## NbV (Cmmm, #65)
DFT-PBE results
atomic volume: 15.9 Å^3/atom

## SnGeSi10 (Cm, #8), neutral Si monovacancy (V_Si) (site 1 of 10), 36-site supercell
DFT-r2SCAN results
mean outward relaxation of the nearest neighbours around the defect: -0.213 Å
maximum atomic displacement in the host lattice: 0.433 Å

## YRu2Si2 (I4/mmm, #139)
DFT-PBE results
remark: doubtful: it includes the strain energy of another functional's geometry
E_form: -0.88 eV per atom

## SnO2 (P42/nmc, #137), neutral F interstitial (F_i), 24-atom cell, Sn-rich growth conditions
PW91 results
remark: doubtful: it includes the strain energy of another functional's geometry
energy of formation: 1.19 eV

## Ti3MnO8 (P63mc, #186), Ta replacing Ti (Ta_Ti), site fraction 1/6
PBE+U results
remark: doubtful
theoretical width of the largest electronic gap close to EF: 1.448 eV

## ZrTi4N5 (Immm, #71), (001) facet, slab thickness = 15.2 Å
DFT-PBEsol results
γ_surf: 2.95 J/m^2

## Cd2HgSTe2 (Imm2), (010) surface, 6.7 Å film
DFT (LDA) results
ionisation energy: 5.25 eV

## Sr2NiMoO6 (I4/m, #87), N replacing O (N_O) (4-fold site), 16.7% N doping
DFT-PBEsol results
theoretical HOMO-LUMO gap: 0.000 eV

## CaC2-type LuC2, (100) facet, slab thickness = 5.3 Å
DFT-r2SCAN results
γ_surf: 1.45 J/m^2

## AgCuCl2 (P3m1, #156), (11-20) facet, slab thickness = 3.9 Å
DFT-HSE06 results
theoretical direct band gap: 2.984 eV

## PdNi5, (100) film, about 8 Å thick ({110} on the underlying cubic axes), with Mn for the outermost Ni
DFT-PBEsol results
theoretical energy band gap: 0.00 eV

## Ga3AlSb4 (Cm)
DFT-PBE results
atomic volume: 30.0 Å^3/atom

## PbO-type FeTe, two-dimensional (2D) nanosheet, 4-layer
PBE+D3(BJ) results
magnetic moment per atom: 1.00 μB/atom

## zinc-blende BP (F-43m, #216), (110) facet, slab thickness = 14.4 Å
DFT-PBEsol results
ionisation energy: 5.48 eV

## Hg4SeS3 (P-43m)
PET-OMAD-S (machine-learned potential) results
E_mix (ref. HgS and HgSe, both F-43m): 3.534 meV per atom

## Ag3Bi (Pm-3m, #221), Pb replacing Bi (Pb_Bi), site fraction 1/8
PET-OMAD-S (machine-learned potential) results
substitution energy: 0.12 eV

## TaSn4S10 (P-3m1), neutral S vacancy (site 3 of 5), 45-atom cell, from the pure elements
MACE-MPA-0 (machine-learned potential) results
remark: doubtful: it includes the strain energy of another functional's geometry
energy of formation: 1.75 eV

## KHg2 (Imma, #74), (110) facet, slab thickness = 10.8 Å
r²SCAN+D3(BJ) results
theoretical energy band gap: 0.00 eV
experiment: bulk KHg2 (Imma): band gap 0 eV (a metal, no gap)

## LiH2N (C2, #5), neutral H monovacancy (V_H) (site 2 of 2), 32-site supercell
r²SCAN+D3(BJ) results
total magnetization of the cell: 1 μ_B
largest on-site spin moment: 0.597 μ_B

## TlSbPBr (R3m)
DFT-PBEsol results
average DOS within approximately ±0.2 eV of the Fermi level: 0.136 states/eV per atom

## CuO (P42/mmc, #131)
DFT-PBE results
a-axis lattice constant: 2.944 Å
lattice constant c: 5.160 Å
ρ_calc: 5.907 g cm⁻³
average nearest-neighbor distance ⟨dNN⟩: 1.957 Å
minimum atomic pair distance r_min: 1.957 Å
experiment: CuO (C2/c): density 6.4 g/cm³ (293 to 298 K)

## Pb4TeS2Se (Pmmm, #47)
WC results
remark: doubtful: it includes the strain energy of another functional's geometry
E_mix (ref. Pb4S3Se and Pb4Te3Se, both Pmmm): 42.22 meV per atom

## FeCo5 (Cm, #8), Ru replacing Co (Ru_Co) (site 6 of 10), 5% Ru doping
DFT-PBEsol results
remark: doubtful: the cell may not be fully relaxed
per-atom volume change ΔV/V0: 1.193 %

## SnCSi (P3m1)
DFT-PBEsol results
a-axis lattice constant: 3.640 Å
lattice constant c: 8.998 Å

## monoclinic TaTe2 (C2/m, #12), two-dimensional (2D) nanosheet, 1-layer-thick film
r²SCAN+D3(BJ) results
energy of cleavage: 0.51 J/m^2

## β-HfNI, two-dimensional (2D) nanosheet, 2-layer
DFT (LDA) results
electron affinity: 4.34 eV

## RbMgH3 (Pm-3m), neutral H vacancy, 40-atom cell, from the pure elements
DFT-r2SCAN results
remark: doubtful: it includes the strain energy of another functional's geometry
energy of formation: 1.45 eV

## Ti2TaMo3 (Cmmm, #65)
EAM (force field) results
atomic volume: 16.6 Å^3/atom

## W4Se5Te3 (P1, #1)
HSE06@PBE results
theoretical width of the largest electronic gap close to EF: 1.333 eV
theoretical HOMO-LUMO gap: 1.333 eV

## MgSn2O3 (Cmc21, #36)
revPBE+D3(BJ) results
theoretical direct band gap: 1.693 eV

## Ga2TeSe (P63mc), neutral Te vacancy, 32-atom cell
r²SCAN+D3(BJ) results
mean outward relaxation of the nearest neighbours around the defect: -0.237 Å
maximum atomic displacement in the host lattice: 0.250 Å

## Cu3Au-type MnNi3
DFT-PBEsol results
E_form: -0.08 eV per atom